Calculated properties

MoRb2KSe4 (space group I-42m) by PBEsol → volume 32.9 Å³/atom
HfTiCr6C4N4 (space group P-1) by HSE06 → volume 8.8 Å³/atom
Nb2TaSc3C6 (space group C2/m), neutral Nb antisite on the Sc site (site 2 of 2), supercell of 36 atoms by r²SCAN+SOC → density of states within about 0.4 eV of the Fermi level 0.172 states/eV per atom
Hf8CN4 (space group R-3m), As substituting for N (site 2 of 2), 1 in 8 by OFR2 → density of states within about 0.4 eV of the Fermi level 0.436 states/eV per atom
BaRbBr3 (space group Pmmn) by PBEsol+D3(BJ) → volume 36.4 Å³/atom
LiBa2RuO6 (space group Fm-3m) by optB88-vdW (remark: doubtful: it includes the strain energy of another functional's geometry) → formation energy -2.32 eV/atom
Sr2GeO4 (space group I4/mmm), neutral H at an interstitial site, supercell of 35 atoms by r2SCAN → computed widest gap near the Fermi level 3.151 eV, computed gap between filled and empty levels 0.000 eV
(1 0 0)-oriented BiSb3Te6 surface (space group Imm2), film thickness 4.3 Å by HSE06 (remark: doubtful) → work function 4.03 eV
Ti2FeRh5B2 (space group P4/mbm), neutral Ti vacancy, 40-atom cell by HSE06 → density of states within about 0.4 eV of the Fermi level 0.229 states/eV per atom, largest spin moment on one atom 3.728 μB
InCo4O8 (space group F-43m), Rh-for-Co substitution, 1-in-8 replacement by vdW-DF-C09 → density of states within about 0.4 eV of the Fermi level 0.816 states/eV per atom, spin polarisation near the Fermi level -27.36 %, net spin moment of the cell 1.94 μB, largest spin moment on one atom 0.256 μB
(1 0 0)-oriented NbVO4 surface (space group Cmm2), film thickness 6.6 Å by r2SCAN → computed band gap 0.00 eV
At, Te on a lattice site in a sheet, 1-in-32 replacement by r2SCAN → height between the outermost atoms 0.000 Å
CeCsS2 (space group R-3m) by r2SCAN → volume 31.8 Å³/atom
TaNb2Si6 (space group C222), (001) surface, 13.1 Å film by MS-B86bl → density of states within about 0.2 eV of the Fermi level 0.590 states/eV per atom
scheelite VScO4, Na-for-Sc substitution, 1-in-4 replacement by PBEsol → net spin moment of the cell 2 μB, largest spin moment on one atom 0.243 μB
M'-type TaYO4, Sb-for-Ta substitution, 1-in-4 replacement by r2SCAN → substitution energy 5.72 eV